Computed values

water-solvated [Zr(C₇H₅O₂)(OH)₃(H₂O)₂] complex, distorted octahedral, singlet, ligand bound by 1 carboxyl O; ligand, in any protonation state: benzoate by ωB97M-V/SMD//B3LYP-D4 with no outer waters => Wiberg bond order from Zr to the ligand's carboxyl O 0.46, lowest Wiberg bond order from Zr to hydroxide 0.85, highest Wiberg bond order from Zr to hydroxide 0.90, lowest Wiberg bond order from Zr to water 0.26, highest Wiberg bond order from Zr to water 0.32